DFT results

Ba3CuTaN4 [P4/nmm]
functional: r2SCAN
ΔH$_f$: -0.86 eV per atom